First-principles data

3C-SiC (F-43m), Gd on Si's site, charge -1, no free-carrier scattering, 1e20 defects/cm³ by HSE06 (partly with r2SCAN force constants) + T-matrix and Boltzmann transport (remark: the same calculation in r2SCAN missed its lab check on dopants that give free carriers; from a small supercell, whose images affect the defect strongly) → mean phonon-defect scattering rate at 2 THz (mass perturbation only) 2.0 ns⁻¹, mean phonon-defect scattering rate at 3 THz (mass perturbation only) 20 ns⁻¹, mean phonon-defect scattering rate at 4 THz (mass perturbation only) 250 ns⁻¹, mean phonon-defect scattering rate at 6 THz (mass perturbation only) 180 ns⁻¹, mean phonon-defect scattering rate at 8 THz (mass perturbation only) 71 ns⁻¹, mean phonon-defect scattering rate at 12 THz (mass perturbation only) 62 ns⁻¹